NbSi in Cmmm | r²SCAN+rVV10 | D(E) averaged from about 0.2 eV below to about 0.2 eV above EF 0.480 states/eV per atom | ⟨vF⟩ 7.833 10⁵ m/s
V3WCN2 in Imm2, -2.4% (010) biaxial strain | DFT (PBEsol) | D(E) averaged from about 0.2 eV below to about 0.2 eV above EF 0.551 states/eV per atom | elastic strain energy 30.47 meV atom⁻¹ | mean in-plane stress σ∥ (positive = tensile) -21.84 GPa
Ti3Ta2NbGe4 in Amm2, +2% (001) biaxial strain | r2SCAN meta-GGA | D(E) averaged from about 0.2 eV below to about 0.2 eV above EF 0.347 states/eV per atom | elastic strain energy 11.69 meV atom⁻¹ | mean in-plane stress σ∥ (positive = tensile) 5.765 GPa
Mo2Si in P-31m | r2SCAN meta-GGA | D(E) averaged from about 0.2 eV below to about 0.2 eV above EF 0.421 states/eV per atom
fluorite-type PtSn2 in Fm-3m, +0.75% (111) biaxial strain | MS1 | D(E) averaged from about 0.2 eV below to about 0.2 eV above EF 0.320 states/eV per atom | ⟨vF⟩ 9.001 10⁵ m/s | elastic strain energy 1.278 meV atom⁻¹ | mean in-plane stress σ∥ (positive = tensile) 1.285 GPa
Hf4Fe3Pt in Pmmm | r2SCAN meta-GGA | D(E) averaged from about 0.2 eV below to about 0.2 eV above EF 0.491 states/eV per atom | spin polarisation in the vicinity of the Fermi level 40.33 % | largest atomic spin magnetic moment 1.340 Bohr magnetons
TiAu2 in I4/mmm | SOGGA | D(E) averaged from about 0.2 eV below to about 0.2 eV above EF 0.614 states/eV per atom | ⟨vF⟩ 2.010 10⁵ m/s | spin polarisation in the vicinity of the Fermi level 26.86 % | largest atomic spin magnetic moment 0.210 Bohr magnetons
Ta4Mo3Ir in Pmmm | r²SCAN+SOC | D(E) averaged from about 0.2 eV below to about 0.2 eV above EF 0.529 states/eV per atom
Co5Ru4 in I4/mmm, using the Co5Pt4 cell parameters | MS-B86bl | D(E) averaged from about 0.2 eV below to about 0.2 eV above EF 1.020 states/eV per atom | spin polarisation in the vicinity of the Fermi level 3.97 % | largest atomic spin magnetic moment 1.907 Bohr magnetons
AuAsSe in P21/m, at 3 GPa | DFT-LDA (remark: doubtful) | D(E) averaged from about 0.2 eV below to about 0.2 eV above EF 0.364 states/eV per atom
ScNi4Zn in F-43m | SG4 | D(E) averaged from about 0.2 eV below to about 0.2 eV above EF 0.648 states/eV per atom
Si2CSn in Ama2 | r2SCAN meta-GGA | D(E) averaged from about 0.2 eV below to about 0.2 eV above EF 0.294 states/eV per atom
La3RhCd3Sn2 in P-62m | r2SCAN meta-GGA | D(E) averaged from about 0.2 eV below to about 0.2 eV above EF 0.453 states/eV per atom
rutile VO2, [110], [001] shear strain component = +2.25% | DFT (PBEsol) | D(E) averaged from about 0.2 eV below to about 0.2 eV above EF 0.508 states/eV per atom | spin polarisation in the vicinity of the Fermi level 81.70 % | largest atomic spin magnetic moment 0.862 Bohr magnetons | elastic strain energy 2.057 meV atom⁻¹ | stress in shear 3.035 GPa
Al5PtPd2 in I4/mmm | DFT (PBEsol) | D(E) averaged from about 0.2 eV below to about 0.2 eV above EF 0.218 states/eV per atom | Hill-averaged shear modulus GH 61.42 GPa | modulus of elasticity (Hill average) 162.3 GPa | c11 231.0 GPa | c12 114.3 GPa | c13 122.6 GPa
Co4In3Sn2Sb in P3m1 | DFT-LDA | D(E) averaged from about 0.2 eV below to about 0.2 eV above EF 0.857 states/eV per atom
LaRu2FeO6 in R3, +2.4% (0001) biaxial strain | r2SCAN meta-GGA | D(E) averaged from about 0.2 eV below to about 0.2 eV above EF 0.425 states/eV per atom | spin polarisation in the vicinity of the Fermi level -99.70 % | largest atomic spin magnetic moment 3.910 Bohr magnetons | elastic strain energy 9.912 meV atom⁻¹ | mean in-plane stress σ∥ (positive = tensile) 5.925 GPa
Ni3AgCu2Al2 in R3m | DFT (PBEsol) | D(E) averaged from about 0.2 eV below to about 0.2 eV above EF 0.524 states/eV per atom
Mn3FeAl4 in P4/mmm | DFT (PBEsol) | D(E) averaged from about 0.2 eV below to about 0.2 eV above EF 0.748 states/eV per atom | spin polarisation in the vicinity of the Fermi level -51.12 % | largest atomic spin magnetic moment 2.017 Bohr magnetons
FeRhPt in I4mm, [001], [100] shear strain component = +2.4% | r2SCAN meta-GGA (remark: not the ground state) | D(E) averaged from about 0.2 eV below to about 0.2 eV above EF 0.669 states/eV per atom | ⟨vF⟩ 5.041 10⁵ m/s | spin polarisation in the vicinity of the Fermi level -34.12 % | largest atomic spin magnetic moment 3.411 Bohr magnetons
Sc6RuTe2 in P-62m | r2SCAN meta-GGA (remark: doubtful: the cells may differ in a second way, such as a distortion that only some of them made, so their differences needn't come from the stated change) | D(E) averaged from about 0.2 eV below to about 0.2 eV above EF 0.978 states/eV per atom
InS in F-43m, at 1.5 GPa | DFT (PBEsol) | D(E) averaged from about 0.2 eV below to about 0.2 eV above EF 0.636 states/eV per atom | ⟨vF⟩ 4.347 10⁵ m/s | ΔH relative to I4/mmm 373.3 meV atom⁻¹
Co3Ni2 in P4/mmm, +2.25% biaxial strain in the (110) plane | HSE06 hybrid DFT (remark: doubtful: the run may have ended in a false, metastable or unconverged electronic or spin state) | D(E) averaged from about 0.2 eV below to about 0.2 eV above EF 0.425 states/eV per atom | spin polarisation in the vicinity of the Fermi level -51.22 % | largest atomic spin magnetic moment 2.141 Bohr magnetons
U2CoPtGe in Pmc21 | r2SCAN meta-GGA | D(E) averaged from about 0.2 eV below to about 0.2 eV above EF 0.978 states/eV per atom | spin polarisation in the vicinity of the Fermi level 26.33 % | largest atomic spin magnetic moment 1.799 Bohr magnetons